one-shot HSE06 on r2SCAN+rVV10 orbitals and geometries run on T-phase (P42/nmc) HfO2 (101) film with 5 layers of metal ions and vacuum on both sides, indexed in a 3.6 × 3.6 × 5.2 Å basis, double-sided NH3 adsorption, 3 per side per 45 Å² cell (remark: not checked against measurements) finished: total energy of the corresponding bulk phase relative to the bulk m-phase (P21/c) = 155.5 meV per cation